DFT results

CaZrV₂O₈ [I-4m2], vanadium-on-Zr antisite | DD-RSH-CAM | (+/0) thermodynamic transition level above the valence band edge 1.03 eV | (0/−) thermodynamic transition level above the valence band edge 2.11 eV
Cu₂CdSnTe₄ [I-42m], F substituting for Te | hybrid DFT (HSE06) | (+/−) thermodynamic transition level above the valence band edge 0.45 eV | (+/−) thermodynamic transition level below the conduction band edge 0.26 eV
In₄As₃P [P-43m], vacant As site | hybrid DFT (HSE06) | (3+/+) thermodynamic transition level above the valence band edge 0.10 eV | (3+/+) thermodynamic transition level below the conduction band edge 0.56 eV | (+/0) thermodynamic transition level above the valence band edge 0.65 eV | (+/0) thermodynamic transition level below the conduction band edge 0.00 eV
wurtzite GaN [P63mc], Eu on Ga's site | hybrid DFT (HSE06) | (0/−) thermodynamic transition level above the valence band edge 3.09 eV | (0/−) thermodynamic transition level below the conduction band edge 0.11 eV
orthorhombic magnesium germanium nitride [Pna2₁], Ge-on-N antisite, site 4a: 0.1 0.14 0.41 | DD-RSH-CAM (remark: further charges may be stable) | (2+/+) thermodynamic transition level above the valence band edge 1.28 eV
C-type yttria, vacant O site | DD-RSH-CAM | (2+/+) thermodynamic transition level above the valence band edge 4.03 eV | (2+/+) thermodynamic transition level below the conduction band edge 3.02 eV | (+/0) thermodynamic transition level above the valence band edge 5.22 eV | (+/0) thermodynamic transition level below the conduction band edge 1.84 eV | (0/−) thermodynamic transition level above the valence band edge 6.44 eV | (0/−) thermodynamic transition level below the conduction band edge 0.62 eV
zirconium nickel tin half-Heusler, vacant Zr site | hybrid DFT (HSE06) | (−/2−) thermodynamic transition level above the valence band edge 0.54 eV | (−/2−) thermodynamic transition level below the conduction band edge 0.04 eV | (2−/3−) thermodynamic transition level above the valence band edge 0.55 eV | (2−/3−) thermodynamic transition level below the conduction band edge 0.03 eV
hexagonal lanthana, W substituting for La | r2SCAN with HSE06 band edges (remark: further charges may be stable) | (−/2−) thermodynamic transition level above the valence band edge 4.42 eV | (−/2−) thermodynamic transition level below the conduction band edge 0.87 eV | (2−/3−) thermodynamic transition level above the valence band edge 4.52 eV | (2−/3−) thermodynamic transition level below the conduction band edge 0.77 eV
rhombohedral BTO [R3m], Ni substituting for Ba | r2SCAN with HSE06 band edges (remark: this method failed its lab check on such levels) | (2+/+) thermodynamic transition level above the valence band edge 0.85 eV
BaY₂Si₂O₇F₂ [P-1], vanadium substituting for Y | DD-RSH-CAM | (2+/+) thermodynamic transition level above the valence band edge 0.74 eV
Hf₂TiS₆ [C2/m], H interstitial | DD-RSH-CAM (remark: further charges may be stable) | (+/0) thermodynamic transition level above the valence band edge 1.16 eV | (+/0) thermodynamic transition level below the conduction band edge 0.35 eV
potassium metatitanate [Cmcm], Nb substituting for Ti | r2SCAN with HSE06 band edges (remark: further charges may be stable) | (+/0) thermodynamic transition level above the valence band edge 4.16 eV | (+/0) thermodynamic transition level below the conduction band edge 1.03 eV
SbSiTe₃ [R-3], F substituting for Te | hybrid DFT (HSE06) | (+/0) thermodynamic transition level above the valence band edge 0.64 eV | (+/0) thermodynamic transition level below the conduction band edge 0.29 eV
Cu₂CdSiSe₃S [Cm], F substituting for Se, site 2a: 0.64 0 0.22 | DD-RSH-CAM | (+/0) thermodynamic transition level above the valence band edge 2.00 eV | (+/0) thermodynamic transition level below the conduction band edge 0.18 eV
B20 RuGe [P2₁3], vacant Ge site | hybrid DFT (HSE06) (remark: further charges may be stable) | (−/2−) thermodynamic transition level above the valence band edge 0.17 eV | (−/2−) thermodynamic transition level below the conduction band edge 0.44 eV
rubidium molybdenyl iodate [Pna2₁], S substituting for O, site 4a: 0.22 0.39 0.68 | r2SCAN with HSE06 band edges (remark: further charges may be stable) | (4+/0) thermodynamic transition level above the valence band edge 1.80 eV | (4+/0) thermodynamic transition level below the conduction band edge 1.95 eV
SrMg₂N₂ [P-3m1], Fe substituting for Mg | r2SCAN with HSE06 band edges | (4+/3+) thermodynamic transition level above the valence band edge 0.19 eV | (3+/2+) thermodynamic transition level above the valence band edge 0.24 eV
glassy In–O (40 at.% In and 60 at.% O), Ag interstitial, site average | hybrid DFT (HSE06) (remark: this method failed its lab check; a learned potential made the glass) | (3+/2+) thermodynamic transition level above the valence band edge 1.30 eV | (3+/2+) thermodynamic transition level below the conduction band edge 0.82 eV | (2+/+) thermodynamic transition level above the valence band edge 0.79 eV | (2+/+) thermodynamic transition level below the conduction band edge 1.33 eV | (3+/+) thermodynamic transition level above the valence band edge 1.04 eV | (3+/+) thermodynamic transition level below the conduction band edge 1.08 eV
CaSc2TiO6 [R3], Ca vacancy | r2SCAN with HSE06 band edges | (4+/3+) thermodynamic transition level above the valence band edge 0.60 eV | (4+/3+) thermodynamic transition level below the conduction band edge 4.61 eV | (3+/2+) thermodynamic transition level above the valence band edge 1.20 eV | (3+/2+) thermodynamic transition level below the conduction band edge 4.01 eV | (2+/+) thermodynamic transition level above the valence band edge 1.21 eV | (2+/+) thermodynamic transition level below the conduction band edge 4.00 eV
calcium magnesium tungstate [P2₁/c], vacant W site | r2SCAN with HSE06 band edges | (4+/3+) thermodynamic transition level above the valence band edge 0.80 eV
Mg2SiO4 [Fd-3m], N on O's site | r2SCAN with HSE06 band edges | (+/0) thermodynamic transition level above the valence band edge 2.00 eV | (+/0) thermodynamic transition level below the conduction band edge 4.99 eV
molybdenite (molybdenum disulphide) [P6₃/mmc], pair made of Re substituting for Mo and the H interstitial | hybrid DFT (HSE06) | (2+/0) thermodynamic transition level above the valence band edge 0.29 eV
theta-aluminum oxide, pair made of Hf substituting for Al and a vacant O site | DFT (r2SCAN) | (+/0) thermodynamic transition level above the valence band edge 3.62 eV | (0/−) thermodynamic transition level above the valence band edge 4.89 eV
zinc-blende gallium(III) arsenide, Bi substituting for Ga | hybrid DFT (HSE06) (remark: further charges may be stable) | (2+/+) thermodynamic transition level above the valence band edge 0.36 eV | (2+/+) thermodynamic transition level below the conduction band edge 0.99 eV | (+/0) thermodynamic transition level above the valence band edge 0.80 eV | (+/0) thermodynamic transition level below the conduction band edge 0.55 eV